First-principles data

Crystal	Symmetry	Method	Optical dielectric constant (real part, 633 nm)	ε_2 at 633 nm
CaAu7Zn5	Imm2, no. 44	DFT-r2SCAN	-20	17